- hydroxylated monoclinic HfO2(001), with 7.6 bridging OH per nm², O atom (bonded to C) of intact adsorbed CO, coverage 0.95 per nm²: HSE06 ΔSCF on r2SCAN+rVV10 geometries (remark: its lab check passed, but had no case like this; less sure, as electrons probably drifted into a level that the hole pulls down) O 1s binding energy (referenced to the vacuum level of the adsorbate-free surface, calibrated to one measured line) 540.77 eV, binding energy offset of the oxygen 1s photoemission peak from the substrate's own peak 5.45 eV
- (101)-oriented α-cristobalite SiO₂ with surface concentrations of 2.4 × 10¹⁴ OSi(CH3)3/cm² and 2.4 × 10¹⁴ OH/cm², O atom (in a molecule with no bond to the surface; bonded to C; accepting an H bond from O) of intact adsorbed EtCOOH, coverage 0.61 per nm²: PBEsol ΔSCF on r2SCAN+rVV10 geometries (remark: its lab check passed, but had no case like this; one of several forms of this termination; at best metastable, as a reacted form is lower) O 1s binding energy (referenced to the vacuum level of the adsorbate-free surface, calibrated to one measured line) 537.03 eV, binding energy offset of the oxygen 1s photoemission peak from the substrate's own peak -0.19 eV